Formula  Symmetry  Method  Average bond length from Cu to its 12 closest atoms [Å]  Average bond length from Mn to its 12 closest atoms [Å]
monoclinic Au₈Mn₃Cu  No. 12  r2SCAN  2.880  2.906